Q: What does HSE06 hybrid DFT give for oxygen vacancy (V_O) in the vicinity of the SiO2/GaN(1-100) interface (SiO2 (amorphous), 2.3 Å in from interface 1, site with silicon coordination 2, μ_e at the GaN valence band top, energy referred to O2 molecules) (remark: one site in one model; not checked against measurements)?
A: The formation energy (charge +2) is 2.60 eV, the formation energy (charge +1) is 4.50 eV and the formation energy (charge 0) is 5.42 eV.